C₄H₉N (P2₁/c)
functional: r²SCAN+D3(BJ)
theoretical Eg: 4.61 eV

Mo₂VHfN₄ (P3m1), (0001) in-plane biaxial strain of +1%, no out-of-plane cell relaxation
functional: PBEsol
remark: doubtful: the average over energy may be far from the value at the Fermi level itself, and can even change the other way
average DOS within approximately ±0.2 eV of the Fermi level: 0.456 states/eV per atom

Nb₂CuO₆ (P4₂/mnm)
functional: HSE12
maximum spin magnetic moment on a single atom: 0.821 μ_B

CSi₃ (P-4m2)
functional: MACE-MPA-0 (machine-learned potential)
remark: doubtful: it relaxed to a cell whose proportions differ from the given one's by over 8%
c44: 60.23 GPa
Poisson's ratio from the Hill-averaged bulk and shear moduli: 0.309
empirically predicted hardness HV: 7.309 GPa
longitudinal wave speed cL in a polycrystal: 7.946 km s⁻¹
transverse elastic wave velocity in the polycrystal: 4.181 km s⁻¹
Debye temperature derived from elastic moduli: 571.7 K